We ran r2SCAN on the H(i)[0] defect in InAlO3 in R3, rhombohedral (40-atom cell, chemical potentials of the pure elements) and found that its ΔEf is 1.53 eV.